{"compound": "Ca₂NiAuIn₄", "space_group": "Amm2, #38", "method": "HSE06", "average volume per atom [A^3/atom]": 22.8}
{"compound": "BaSr₂WO₆", "space_group": "C2/m, #12", "method": "r2SCAN", "average volume per atom [A^3/atom]": 15.9}